First-principles data

Within r2SCAN meta-GGA, CaMgSc<sub>4</sub>S<sub>8</sub> [R3m] is found to have a 3d-projected electron count per Sc site in the occupied bands of 1.5, a 3p-projected electron count per S site in the occupied bands of 5.0 and a S 3p-band center vs. VBM (occupied states) of -1.58 eV.
beta-zinc tetraborate was studied in r2SCAN meta-GGA, where its 3d-projected electron count per Zn site in the occupied bands equals 10, its Zn 3d-band center vs. VBM (occupied states) equals -4.14 eV, its 2p-projected electron count per B site in the occupied bands equals 1.1, its B 2p-band center vs. VBM (occupied states) equals -6.28 eV, its 2p-projected electron count per O site in the occupied bands equals 5.0 and its O 2p-band center vs. VBM (occupied states) equals -4.00 eV.
Within r2SCAN+U, Rb<sub>2</sub>KCeCl<sub>6</sub> [P2<sub>1</sub>/c] is found to have a 4p-projected electron count per Rb site in the occupied bands of 6.0, a Rb 4p-band center vs. VBM (occupied states) of -10.53 eV, a 3p-projected electron count per K site in the occupied bands of 6.0, a K 3p-band center vs. VBM (occupied states) of -13.10 eV, a 5d-projected electron count per Ce site in the occupied bands of 1.6 and a 4f-projected electron count per Ce site in the occupied bands of 1.2.
Ge<sub>2</sub>Se<sub>3</sub> [R-3m] was studied in r2SCAN+rVV10, where its 4s-projected electron count per Ge site in the occupied bands equals 1.6, its band center ε_4s − E<sub>F</sub> of occupied Ge states equals -8.24 eV, its 4p-projected electron count per Ge site in the occupied bands equals 2.2, its 4p-projected electron count per Se site in the occupied bands equals 4.3 and its band center ε_4p − E<sub>F</sub> of occupied Se states equals -3.43 eV.
Within r2SCAN meta-GGA, LaMgCu<sub>2</sub>Al [I-4m2] is found to have a 3p-projected electron count per Al site in the occupied bands of 2.8 and a band center ε_3p − E<sub>F</sub> of occupied Al states of -2.36 eV.
Within r2SCAN+U, Ba<sub>2</sub>CuMo<sub>2</sub>F<sub>14</sub> [C2/c] is found to have a 5p-projected electron count per Ba site in the occupied bands of 6.0, a Ba 5p-band center vs. VBM (occupied states) of -10.80 eV, a 3d-projected electron count per Cu site in the occupied bands of 9.1, a Cu 3d-band center vs. VBM (occupied states) of -1.61 eV, a 4d-projected electron count per Mo site in the occupied bands of 3.4 and a Mo 4d-band center vs. VBM (occupied states) of -3.84 eV.
CaVP<sub>2</sub>O<sub>7</sub> [P-1] was studied in r2SCAN+U, where its 3d-projected electron count per V site in the occupied bands equals 3.4, its V 3d-band center vs. VBM (occupied states) equals -0.67 eV, its 3p-projected electron count per P site in the occupied bands equals 1.0, its P 3p-band center vs. VBM (occupied states) equals -7.73 eV, its 2p-projected electron count per O site in the occupied bands equals 4.9 and its O 2p-band center vs. VBM (occupied states) equals -5.58 eV.
Dy2Ni3Si5 [Ibam] was studied in r2SCAN meta-GGA, where its 5d-projected electron count per Dy site in the occupied bands equals 2.5, its band center ε_5d − E<sub>F</sub> of occupied Dy states equals -3.38 eV, its 3d-projected electron count per Ni site in the occupied bands equals 8.9, its band center ε_3d − E<sub>F</sub> of occupied Ni states equals -2.86 eV, its 3p-projected electron count per Si site in the occupied bands equals 2.9 and its band center ε_3p − E<sub>F</sub> of occupied Si states equals -4.32 eV.